Calculations on the reaction in which AlF inserts into the bond between H3Si and SiH3 with OrbMol (a learned potential, on PBE0 structures) yield a reaction energy of -40.48 kJ/mol and a singlet-triplet gap of the attacker of 70.23 kJ/mol.
Calculations on the reaction in which Al(NH2) inserts into the bond between H3Si and SiH3 with OrbMol (a learned potential, on PBE0 structures) yield a reaction energy of -84.72 kJ/mol and a singlet-triplet gap of the attacker of 130.87 kJ/mol.
Calculations on the reaction in which P(OH) inserts into the bond between H3Si and OH with OrbMol (a learned potential, on PBE0 structures) yield a reaction energy of -175.40 kJ/mol.
Calculations on the insertion of BF into H3C-SiH3 with CCSD(T) (Psi4, jul-cc-pV(D+d)Z) yield a reaction energy of -181.33 kJ/mol and a singlet-triplet gap of the attacker of 336.80 kJ/mol.